Crystal; Space group; Functional; Result
CaV2(PO4)2; #15; r2SCAN+U; "closest P–O contact distance 1.52 Å; closest V–O contact distance 2.08 Å; closest Ca–O contact distance 2.29 Å"
yttrium manganese carbide (Y2MnC4); #2; r²SCAN; "n(Y 4d) per atom summed over filled states 1.9; mean energy of the filled yttrium 4d states measured from the Fermi level -3.70 eV; n(Mn 3d) per atom summed over filled states 5.7; mean energy of the filled manganese 3d states measured from the Fermi level -2.49 eV; n(C 2p) per atom summed over filled states 3.2; mean energy of the filled carbon 2p states measured from the Fermi level -4.89 eV"
MgIn; C2/m; r²SCAN; theoretical band-gap energy 0.00 eV
Cr2OCl2; #70; r2SCAN+U; mean atomic volume 18.9 Å³/atom
intermetallic FeRh6Al5; #65; r²SCAN; "elastic tensor component C44 122 GPa; elastic tensor component C55 122 GPa; elastic tensor component C66 102 GPa"
intermetallic Nb2WFe; #123; r²SCAN; "modulus of elasticity in shear 62.9 GPa; Young's modulus 171 GPa; Poisson ratio 0.36; ρ_calc 11.1 g/cc; bulk modulus B 197 GPa; A^U 0.55"
sodium calcium thorium fluoride (Na2CaThF8); #119; r²SCAN; "mean Bader charge on sodium atoms 0.91 e; mean Bader charge on calcium atoms 1.70 e; mean Bader charge on thorium atoms 3.01 e; mean Bader charge on fluorine atoms -0.82 e"
Fe2Co4Ge2C; I4/mmm; r²SCAN; "modulus of elasticity in shear 81.8 GPa; Young's modulus 214 GPa; Poisson ratio 0.31; ρ_calc 8.43 g/cc; bulk modulus B 187 GPa; A^U 0.17"
huntite-type YFe3(BO3)4; #155; r2SCAN+U; "modulus of elasticity in shear 60.9 GPa; Young's modulus 164 GPa; Poisson ratio 0.35; ρ_calc 4.09 g/cc; bulk modulus B 174 GPa; A^U 1.7"
intermetallic Sr2InSn; #11; r²SCAN; "intraband plasma frequency 2.07 eV; RMS Fermi velocity 3.64 ×10⁵ m/s; interconnect figure of merit ρλ 44.6 ×10⁻¹⁶ Ω m²; minimum plasma frequency 1.06 eV; largest intraband plasma frequency 2.82 eV; resistivity scaling figure of merit ρλ for the best axis 26.3 ×10⁻¹⁶ Ω m²"
K2CuH2F8; P21/c; r²SCAN; "valence band edge splitting ΔEv between spin channels 0.45 eV; spin splitting between the conduction band edges 0.51 eV"
lithium scandium titanium oxide (Li2ScTiO4); #44; r2SCAN+U; "unsigned quadrupole coupling constant (QCC) of Ti 38.4 MHz; maximum titanium nuclear quadrupole resonance (NQR) frequency 8.15 MHz"
silver copper plutonium chloride (AgCu2PuCl8); #2; r2SCAN+U+rVV10; "closest Cu–Cl contact distance 2.25 Å; closest Pu–Cl contact distance 2.58 Å; closest Ag–Cl contact distance 2.61 Å"
zinc gallium tin antimonide (ZnGaSnSb3); #44; HSE06 + spin-orbit coupling; "largest eigenvalue of the hole effective mass tensor 0.28 m0; hole density-of-states effective mass 0.13 m0; effective density of states at the valence band edge at 300 K 1.1e+18 cm^-3"
intermetallic Zr3CrCo8; #160; r²SCAN; magnetic moment 1.12 μB/atom
intermetallic NbPtZn; #71; r²SCAN; "unsigned quadrupole coupling constant (QCC) of Zn 8.16 MHz; maximum zinc nuclear quadrupole resonance (NQR) frequency 2.39 MHz"